First-principles data

Compound	Symmetry	System	Method	Debye temperature ΘD from the average sound velocity [K]
MgCd2HgTe4	P3m1	-	DFT (PBEsol)	153.5
PbLiSeF	P4/nmm	-	DFT (PBEsol)	236.3
LaPtAl	C2/m	-	DFT (r2SCAN)	229.2
Pb₂HgSSe₂	Cmc2₁	-	DFT (r2SCAN)	142.7
TaCo₂B₄	Immm	-	DFT (r2SCAN)	761.7
Ga₄Al₃Sb₂As₅	Imm2	-	PET-OMAD-S (machine-learned potential)	304.6
ordered Cs₂Mg₀.₅Cd₀.₅Ge	C2/m	on the lattice of Cs4MgCdPb2	DFT (r2SCAN)	80.40
Ti₂AlSi₂	Immm	-	DFT (PBEsol)	631.8
K₂PdO₂	Immm	-	DFT (r2SCAN)	290.1
TiRu₂Al₅	Pmmm	-	DFT (PBEsol)	473.8
Sc₂ZrNiCu₂Al₃	Amm2	-	DFT (PBEsol)	436.7
Mg4Ta2O9	P3c1	-	MACE-MPA-0 (machine-learned potential)	546.4